Task: estimate the r²SCAN+rVV10 result for monoclinic Na₂Ce₂NpS₆ [C2/m].
Answer: energy above hull 63 meV/atom, cohesive energy 5.10 eV/atom, density 4.40 g/cm³ and formation energy with spin-orbit coupling -1.977 eV/atom